First-principles data

V3SiN (Cmcm, No. 63) / DFT (r2SCAN) / interband ε2 (0.5 eV) 96 / interband ε2 (0.75 eV) 63 / interband ε2 (1 eV) 40 / interband ε2 (1.25 eV) 34 / interband ε2 (1.5 eV) 34 / interband ε2 (2 eV) 26
Hf2GaSb3 (P-4m2, No. 115) / DFT (r2SCAN) / interband ε2 (0.5 eV) 26 / interband ε2 (0.75 eV) 23 / interband ε2 (1 eV) 23 / interband ε2 (1.25 eV) 19 / interband ε2 (1.5 eV) 13 / interband ε2 (2 eV) 15
CaWB4 (Pbam) / DFT (r2SCAN) / interband ε2 (3 eV) 15 / interband ε2 (5 eV) 10
NbVCAs (P-3m1) / DFT (r2SCAN) / interband ε2 (3 eV) 14 / interband ε2 (5 eV) 11
Sr2Rh2Zn15 (R-3m, No. 166) / DFT (r2SCAN) / interband ε2 (3 eV) 11 / interband ε2 (5 eV) 5.4
BaPd4In2Sn (R-3m) / DFT (r2SCAN) / interband ε2 (3 eV) 7.8 / interband ε2 (5 eV) 5.1
InSnSb2 (R-3m, No. 166) / r2SCAN+rVV10 / interband ε2 (0.5 eV) 25 / interband ε2 (0.75 eV) 11 / interband ε2 (1 eV) 15 / interband ε2 (1.25 eV) 53 / interband ε2 (1.5 eV) 72 / interband ε2 (2 eV) 28
Ca3Ru2Ge4 (C2/m, No. 12) / DFT (r2SCAN) / interband ε2 (0.5 eV) 40 / interband ε2 (0.75 eV) 38 / interband ε2 (1 eV) 29 / interband ε2 (1.25 eV) 20 / interband ε2 (1.5 eV) 16 / interband ε2 (2 eV) 13